Computed values

## B2 HfCo (Pm-3m)
PW91 results
remark: not the ground state
DOS within ~0.2 eV of EF: 1.066 states/eV per atom
Fermi-surface average of vF: 3.775 10⁵ m/s
spin polarisation of the electronic states near the Fermi level: -13.32 %